diffusion Monte Carlo on cohesion (with LDA's fixed nodes, against r2SCAN) predicts that Sr4As2O [I4/mmm] has a ΔE$_{coh}$ (DMC − DFT) of -0.10 eV/atom. diffusion Monte Carlo on cohesion (with LDA's fixed nodes, against r2SCAN+rVV10) predicts that MgAs$_{4}$ [P4$_{1}$2$_{1}$2] has a ΔE$_{coh}$ (DMC − DFT) of -0.13 eV/atom. diffusion Monte Carlo on cohesion (with LDA's fixed nodes, against r2SCAN) gives cristobalite-type BAsO4 [I-4] a ΔE$_{coh}$ (DMC − DFT) of 0.03 eV/atom. diffusion Monte Carlo on cohesion (with LDA's fixed nodes, against r2SCAN+rVV10) gives Be11C4N2 [C2/m] a ΔE$_{coh}$ (DMC − DFT) of -0.36 eV/atom. diffusion Monte Carlo on cohesion (with LDA's fixed nodes, against r2SCAN+rVV10) gives NaCl-type BaSe a ΔE$_{coh}$ (DMC − DFT) of -0.18 eV/atom. diffusion Monte Carlo on cohesion (with LDA's fixed nodes, against r2SCAN) gives BeB$_{7}$ [Ima2] a ΔE$_{coh}$ (DMC − DFT) of -0.23 eV/atom. diffusion Monte Carlo on cohesion (with LDA's fixed nodes, against r2SCAN+rVV10) gives antifluorite Be$_{2}$C a ΔE$_{coh}$ (DMC − DFT) of -0.41 eV/atom. diffusion Monte Carlo on cohesion (with LDA's fixed nodes, against r2SCAN+rVV10) predicts that CsBr$_{3}$ [I4/mcm] has a ΔE$_{coh}$ (DMC − DFT) of -0.14 eV/atom.